Computed values

## β-Si3N4(0001) with surface densities of 6.0 nm⁻² for NH2 and 6.0 nm⁻² for NH, band of the antisymmetric N-H stretch of weakly hydrogen-bonded NH2 bonded to Si (5 modes per cell) at the reacting site before the step N-H* + Hf(NEtMe)4 → N-Hf(NEtMe)3* + HNEtMe, cell area 1.5 nm²
GGA-PBEsol results
remark: not checked against measurements
IIR per cell (E ⊥ surface): 38 km/mol

## α-cristobalite SiO2(101) with 4.9 F per nm², band of the Si-F stretch of F bonded to Si (mixed with the motion of the slab's own bonds; 8 modes per cell), cell area 1.6 nm²
GGA-PBEsol results
remark: not checked against measurements
IIR per cell (E ⊥ surface): 530 km/mol

## hydroxylated m-HfO2(-111) (2.3 terminal OH and 2.3 μ-OH per nm²), band of the O-C stretch of C bonded to Mo and O (the higher in wavenumber of 2 such; one mode per cell) at the reacting site after the step Mo(CO)6 → Mo(CO)5* + CO, cell area 1.3 nm²
rev-vdW-DF2 results
remark: not checked against measurements; the product may have lower forms
IIR per cell (E ⊥ surface): 480 km/mol

## (10-10) surface of AlN with one NH2 group bonded to each outermost aluminum and one hydrogen atom to each outermost nitrogen, band of the twist of NH2 bonded to Al and Hf (mixed with the bend of NH bonded to three Al; wag of NH2 bonded to Al and Hf; one mode per cell) at the reacting site after the step N-H* + HfCl4 → N-HfCl3* + HCl, cell area 0.9 nm²
GGA-PBEsol results
remark: not checked against measurements; the product may have lower forms
IIR per cell (E ⊥ surface): 44 km/mol

## H-terminated Si(001)-(2×1), band of the scissor of GeH2 bonded to two Si (one mode per cell) at the reacting site before the step H* + H* → H2(g) (with one atom from each of two neighbouring top atoms that aren't dimerised (SiH-H and GeH-H); each site atom also has an outer H), cell area 2.4 nm²
GGA-PBEsol results
remark: not checked against measurements
IIR per cell (E ⊥ surface): 5.4 km/mol

## clean Ru(0001), band of the rock of CH3 bonded to N (mixed with the skeletal bend at N bonded to two C and two Ru; Hf-N stretch of N bonded to two C and Hf; the 4th highest in wavenumber of 4 such; 2 modes per cell) at the reacting site after the step Hf(NMe2)4 → Hf(NMe2)3* + NMe2*, cell area 1.0 nm²
rev-vdW-DF2 results
remark: not checked against measurements; the product may have lower forms
IIR per cell (E ⊥ surface): 5.4 km/mol

## 4H-SiC(0001) surface with each topmost Si atom terminated by one H, band of the bend of SiH bonded to three C (8 modes per cell) at the reacting site before the step Si-H* + SiMe3(NMe2) → Si-SiMe3* + HNMe2, cell area 1.0 nm²
GGA-PBEsol results
remark: not checked against measurements; rough, from few k-points
in-plane infrared intensity Ix + Iy per cell: 2700 km/mol

## germanium (100)-(2×1) surface with one OH group and one hydrogen atom per dimer and the groups lined up on one side of the row, band of the Ge-O stretch of OH bonded to Ge (2 modes per cell) at the reacting site before the step O-H* + Hf(NEtMe)4 → O-Hf(NEtMe)3* + HNEtMe, cell area 1.3 nm²
GGA-PBEsol results
remark: not checked against measurements
IIR per cell (E ⊥ surface): 52 km/mol